Computed values

compound  case  theory  remark  iridium vacancy migration barrier in the [-101] direction [eV]  iridium vacancy migration barrier in the [1-21] direction [eV]
Ir self-diffusion along the coincidence interface of Ir(111) with bcc Ta(110)  6:5 coincidence cell, rotation angle 19.5°, Ta strained by 0.8% and -1.3%  GGA-PBEsol  the same calculation in r2SCAN missed its lab check; an idealized interface; metastable, as the host can rebuild around the defect  1.49  1.53